First-principles data

grossite Al4CaO7, C at the O position (C_O) (site 1 of 4), substituted fraction x = 1/28 by DFT-HSE06 -> calculated widest gap near the Fermi level 2.767 eV, calculated gap between filled and empty levels 2.767 eV, net spin moment of the cell 2 μB, largest spin moment on one atom 1.029 μB
Zr2N2Te (P-3m1, No. 164), Hf at the Zr position (Hf_Zr), substituted fraction x = 1/12 by DFT-HSE06 -> density of states within about 0.4 eV of the Fermi level 0.078 states/eV per atom
HfNi2Si2 (I4/mmm) by HISS -> density of states within about 0.4 eV of the Fermi level 0.323 states/eV per atom
AlZnCuPd, film with its surfaces parallel to the (110) planes, thickness ~11 Å, Sn replacing the outermost Al atoms by DFT (LDA) -> work function 4.59 eV